First-principles data

Crystal	Space group	System	Functional	Remark	Result
Cu₂ScInO₄	No. 164	point defect N_O, Wyckoff position 2d (1/3, 2/3, 0.41)	r2SCAN with HSE06 band edges	further charges may be stable	N_unpaired (q = 0) 1; N_unpaired (q = -1) 0.00
In₂AlSb₃	No. 119	point defect Sbᵢ	r2SCAN+rVV10 with HSE06 band edges	-	N_unpaired (q = +2) 1; N_unpaired (q = +1) 0.00; N_unpaired (q = 0) 1; N_unpaired (q = -1) 0.00
Ag₂Ga₂SeS₃	No. 5	point defect N_Se	r2SCAN with HSE06 band edges	-	N_unpaired (q = 0) 1; N_unpaired (q = -1) 0.00
BaSi₆ON₈	No. 44	point defect V_N, 4c site (0.23, 0, 0.44)	r2SCAN with HSE06 band edges	further charges may be stable	N_unpaired (q = +1) 0.00; N_unpaired (q = 0) 1; N_unpaired (q = -1) 0.00; N_unpaired (q = -2) 1; N_unpaired (q = -3) 0.00
Sr₂TiO(PO₄)₂	No. 9	point defect Cl_O, 4a position with (x, y, z) = (0.0, 0.21, 0.0)	r2SCAN with HSE06 band edges	further charges may be stable	N_unpaired (q = +1) 0.00; N_unpaired (q = 0) 1
GaAlN2	I-42d	C on N's site	r2SCAN with HSE06 band edges	-	N_unpaired (q = +1) 2; N_unpaired (q = 0) 1; N_unpaired (q = -1) 0.00
InAl3Sb4	P-43m	interstitial Sb	r2SCAN+rVV10 with HSE06 band edges	-	N_unpaired (q = +1) 0.00; N_unpaired (q = 0) 1; N_unpaired (q = -1) 0.00
Ba₂CaTeO₆	No. 225	point defect V_Te	r2SCAN with HSE06 band edges	further charges may be stable	N_unpaired (q = +4) 0.00; N_unpaired (q = +3) 1; N_unpaired (q = +2) 0.00; N_unpaired (q = 0) 0.00; N_unpaired (q = -1) 1; N_unpaired (q = -2) 0.00
Ga₅As₃S₃	No. 25	point defect Mg_Ga, on the 2g position, fractional coordinates 0, 0.35, 0.03	r2SCAN with HSE06 band edges	further charges may be stable	N_unpaired (q = 0) 1; N_unpaired (q = -1) 0.00
Sr₃P₁₄	No. 14	point defect O_P, crystallographic site 4e, x/a = 0.25, y/b = 0.0, z/c = 0.68	r2SCAN with HSE06 band edges	-	N_unpaired (q = +1) 0.00; N_unpaired (q = 0) 1; N_unpaired (q = -1) 0.00; N_unpaired (q = -2) 1; N_unpaired (q = -3) 0.00
barium hexafluorotitanate	No. 166	point defect Ta_Ti	r2SCAN with HSE06 band edges	further charges may be stable	N_unpaired (q = +1) 0.00; N_unpaired (q = 0) 1
zinc-blende GeSi	No. 216	point defect W_Si	r2SCAN with HSE06 band edges	further charges may be stable	N_unpaired (q = 0) 2
zirconium silicate	No. 141	point defect P_Si	r2SCAN with HSE06 band edges	-	N_unpaired (q = +1) 0.00; N_unpaired (q = 0) 1; N_unpaired (q = -1) 0.00
Hf3ZrS8	R-3m	interstitial Zr	r2SCAN+rVV10 with HSE06 band edges	further charges may be stable	N_unpaired (q = +4) 0.00; N_unpaired (q = +3) 1
CsCdP₃O₉	No. 62	point defect Csᵢ	r2SCAN with HSE06 band edges	further charges may be stable	N_unpaired (q = +1) 0.00; N_unpaired (q = 0) 1
CuMgInTe₃	No. 8	point defect Mg_In	r2SCAN+rVV10 with HSE06 band edges	-	N_unpaired (q = 0) 1; N_unpaired (q = -1) 0.00